CdI2-type MgI2 (P-3m1): calculated and measured properties

### Density
| source | value | notes |
|---|---|---|
| experiment | 4.4 g/cm³ | - |
| experiment | 4.43 g/cm³ | observed density |
| experiment | 4.48 g/cm³ | C6 |
| HSE06+D3 | 4.77 g/cm³ | calculated |
| rev-vdW-DF2 | 4.49 g/cm³ | calculated |
| PBE+D3(BJ) | 4.595 g/cm³ | calculated |
| optB86b-vdW | 4.5 g/cm³ | calculated |
| r2SCAN+rVV10 | 4.49 g/cm³ | calculated |
| r2SCAN+D3(BJ) | 4.488 g/cm³ | calculated |

### Lattice constant c
| source | value | notes |
|---|---|---|
| experiment | 6.88 Å | CdI2 type |
| r2SCAN0 | 7.17 Å | calculated |
| PBEsol | 7.026 Å | calculated |
| vdW-DF3-opt2 | 6.801 Å | calculated |
| rVV10 | 6.84 Å | calculated |
| PBE | 7.842 Å | calculated |
| LDA | 6.688 Å | calculated |
| SCAN | 7.094 Å | calculated |
| PBE+D3 | 6.831 Å | calculated |
| r2SCAN+D4 | 6.973 Å | calculated |
| HSE06 | 7.612 Å | calculated |
| r²SCAN | 7.172 Å | calculated |
| HSE06+D3 | 6.694 Å | calculated |
| PBE0 | 7.71 Å | calculated |
| optB86b-vdW | 6.854 Å | calculated |

### Lattice constant a
| source | value | notes |
|---|---|---|
| experiment | 4.14 Å | CdI2 type |
| revPBE+D3 | 4.1 Å | calculated |
| PBEsol | 4.129 Å | calculated |
| r2SCAN0 | 4.171 Å | calculated |
| r2SCAN-L | 4.164 Å | calculated |
| LAK | 4.223 Å | calculated |
| PBE0 | 4.177 Å | calculated |
| LDA | 4.076 Å | calculated |
| r2SCAN+D3 | 4.154 Å | calculated |
| PBE | 4.207 Å | calculated |
| OFR2 | 4.123 Å | calculated |
| r²SCAN | 4.186 Å | calculated |
| rVV10 | 4.203 Å | calculated |
| r2SCANh | 4.18 Å | calculated |
| HSE06 | 4.176 Å | calculated |